amorphous SiO2 with 4.1 OH per nm², reaction O-H* + WCl5 → O-WCl4* + HCl at a full inhibitor layer of acetic acid (bound by AcOH + OH* → C2H3O2* + H2O; 3.4 per nm²), less one molecule per cell,, 1.45 nm² cell, gas at 10 Pa / transition-state theory on HSE06-D3(BJ)//r2SCAN+rVV10 (remark: not checked against measurements; an unconfirmed saddle; one patch of a glass that a learned potential made; the slab has a lower form; with estimated vibrations) / log10 of the net turnover frequency in s⁻¹ at 250 °C, neglecting competing reactions: -0.9 / log10 of the net turnover frequency in s⁻¹ at 400 °C, neglecting competing reactions: -0.9 / log10 of the net turnover frequency in s⁻¹ at 550 °C, neglecting competing reactions: -0.9
bare tungsten(110), reaction SiH2(NEt2)2 → SiH2(NEt2)* + NEt2* (SiH2(NEt2)2 = bis(diethylamino)silane), 1.13 nm² cell, gas at 10 Pa / transition-state theory on rev-vdW-DF2//r2SCAN+rVV10 (remark: this method missed its lab check on sticking probabilities; crowded by its periodic images; the product can fall back, so it assumes a further step that takes 1 s; with estimated vibrations) / log10 of the net turnover frequency in s⁻¹ at 150 °C, neglecting competing reactions: -2.5 / log10 of the net turnover frequency in s⁻¹ at 250 °C, neglecting competing reactions: -2.0 / log10 of the net turnover frequency in s⁻¹ at 350 °C, neglecting competing reactions: -1.7 / log10 of the net turnover frequency in s⁻¹ at 450 °C, neglecting competing reactions: -1.4
a-Al₂O₃ (7.2 OH/nm²), reaction Ru(chd)(CO)3 → Ru(chd)(CO)2* + CO (Ru(chd)(CO)3 = tricarbonyl(1,3-cyclohexadiene)ruthenium), 1.11 nm² cell, gas at 10 Pa / transition-state theory on r2SCAN+rVV10 (remark: this method missed its lab check on sticking probabilities; one patch of a glass that a learned potential made; other bonds change too; the slab has a lower form) / log10 of the net turnover frequency in s⁻¹ at 150 °C, neglecting competing reactions: -8.5 / log10 of the net turnover frequency in s⁻¹ at 250 °C, neglecting competing reactions: -7.1 / log10 of the net turnover frequency in s⁻¹ at 350 °C, neglecting competing reactions: -6.1 / log10 of the net turnover frequency in s⁻¹ at 450 °C, neglecting competing reactions: -5.3
bare ruthenium(0001), reaction SiMe3(NEt2) → C7H18NSi* + H* (by C-H scission; SiMe3(NEt2) = (diethylamino)trimethylsilane), 1.01 nm² cell, gas at 10 Pa / transition-state theory on r2SCAN+rVV10 (remark: this method missed its lab check on sticking probabilities; assumes that the H is carried off) / log10 of the net turnover frequency in s⁻¹ at 150 °C, neglecting competing reactions: 4.3 / log10 of the net turnover frequency in s⁻¹ at 250 °C, neglecting competing reactions: 4.3 / log10 of the net turnover frequency in s⁻¹ at 350 °C, neglecting competing reactions: 4.2 / log10 of the net turnover frequency in s⁻¹ at 450 °C, neglecting competing reactions: 4.1